Computed values

At the PBE+D3(BJ) level, Sn2S3Se (space group Cm) shows a mean interlayer d-spacing of 5.881 Å.